DFT results

Task: estimate the MACE-MPA-0 (machine-learned potential) result for NiAg₂Zn (P4/mmm).
Answer: Voigt–Reuss–Hill shear modulus 40.33 GPa, E_Hill 107.1 GPa, C11 135.9 GPa, C12 98.87 GPa, C13 85.63 GPa and C33 127.8 GPa